Calculated properties

## ordered Sn$_{0.5}$Ge$_{0.5}$Te$_{0.25}$S$_{0.25}$Se$_{0.5}$ (space group Pm, No. 6), 2:2 superlattice
rev-vdW-DF2 results
average distance d$_{avg}$ from S to the 3 nearest atoms: 2.595 angstrom
average distance d$_{avg}$ from Te to the 3 nearest atoms: 2.875 angstrom

## PdPtTe$_{2}$S$_{2}$ (space group Pm, No. 6)
PBE+D3(BJ) results
average distance d$_{avg}$ from S to the 3 nearest atoms: 2.501 angstrom

## Sn$_{3}$HfSe$_{4}$S$_{4}$ (space group Cm, No. 8), 2:2 superlattice
PBE+D3(BJ) results
average distance d$_{avg}$ from S to the 3 nearest atoms: 2.594 angstrom
average distance d$_{avg}$ from Se to the 3 nearest atoms: 2.705 angstrom

## SnZrS$_{4}$ (space group P2/m, No. 10)
PBE+D3(BJ) results
average distance d$_{avg}$ from S to the 3 nearest atoms: 2.580 angstrom